Computed values

| compound | symmetry | case | theory | γ<sub>surf</sub> [J m-2] |
|---|---|---|---|---|
| Co<sub>3</sub>P | P4/nmm | (102) surface plane | r2SCAN meta-GGA | 2.18 |